Calculations on WCl₅* + AlH₃Cl* → WHCl₅* + AlH₂Cl* on W(110) with r2SCAN+rVV10//rev-vdW-DF2 (remark: the same calculation in rev-vdW-DF2 missed its lab check; the path's real top is probably higher; only an estimate, as no saddle converged; the top lies below the separated reactants or products) yield a transition-state energy relative to the separately adsorbed reactants of 0.93 eV.

With RPBE//rev-vdW-DF2, we obtain for CHCHCCCHCHCC* + O* -> CCHCCCHCHCC* + OH* on Rh (100) a transition-state energy relative to the separately adsorbed reactants of 1.22 eV.

Calculations on Al(N(CH₃)₂)2(ads) + CuI(ads) → Al(N(CH₃)₂)2I(ads) + Cu(ads) on θ-CuAl₂(101) with mixed Al/Cu termination with r2SCAN+rVV10//rev-vdW-DF2 (remark: the same calculation in rev-vdW-DF2 missed its lab check; the surface itself rearranges) yield a transition-state energy relative to the separately adsorbed reactants of 0.36 eV.

With rev-vdW-DF2, we obtain for the reaction MoO2(CH3)I* + H* → MoO2I* + CH4* on Mo(111) (remark: this method missed its lab check) a transition-state energy relative to the separately adsorbed reactants of 0.93 eV.